orthorhombic ErCrO₃ by r2SCAN+U (remark: without LO-TO splitting) -> maximum zone-center phonon frequency (no LO-TO splitting) 707 1/cm
InVO(PO₄) (P1̄), at T = 600 K by r2SCAN+U -> cubic anharmonic force as a percentage of the harmonic force at classical thermal displacements 20, four-phonon scattering as a percentage of all scattering of heat-carrying phonons 13, tunnelling contribution as a percentage of thermal conductivity 19
Fe₂O(SO₄)₂ (C2/m) by r2SCAN+U and HSE06 -> highest infrared-active longitudinal optical mode frequency 1288 1/cm
ThAu2Si2 (I4/mmm), holes by r2SCAN + SOC (remark: The undoped crystal's own electrons and holes change the coefficient by 10 μV/K or more up to 10²¹ per cm³ at 300 K, up to 10²¹ at 600 K and up to 10²¹ at 900 K, and the second set's often at heavier doping and lower temperature too. Those values, of which some even have their sign reversed, hang on the overlap, and on giving electrons and holes the same relaxation time. r2SCAN can close a real gap) -> 900 K Seebeck coefficient when doped to 1e+18 carriers per cubic centimeter 3 μV/K, 900 K Seebeck coefficient when doped to 1e+19 carriers per cubic centimeter 3 μV/K, 900 K Seebeck coefficient when doped to 1e+20 carriers per cubic centimeter 3 μV/K, 900 K Seebeck coefficient when doped to 1e+21 carriers per cubic centimeter 0 μV/K
MgGa₂TeO₆ (C2/c), holes by r2SCAN + SOC -> 300 K Seebeck coefficient when doped to 1e+18 carriers per cubic centimeter 762 μV/K, 300 K Seebeck coefficient when doped to 1e+19 carriers per cubic centimeter 564 μV/K, 300 K Seebeck coefficient when doped to 1e+20 carriers per cubic centimeter 366 μV/K, 300 K Seebeck coefficient when doped to 1e+21 carriers per cubic centimeter 174 μV/K
α-GaO(OH), at T = 600 K by r²SCAN -> phonon frequency below which 50% of the heat is carried for a grain size of 100 nm 115 1/cm, phonon frequency below which 90% of the heat is carried for a grain size of 100 nm 325 1/cm
TlScS₂ (P6₃/mmc) by r²SCAN -> axial strain εa (%) at a volume strain of 1% 0.35, per cent change in c-axis length for a unit-cell volume change of 1 per cent 0.30
LiAg₃Ru₂O₆ (C2/m), at T = 300 K by r²SCAN -> phonon frequency below which 50% of the heat is carried for a grain size of 100 nm 74 1/cm, phonon frequency below which 90% of the heat is carried for a grain size of 100 nm 194 1/cm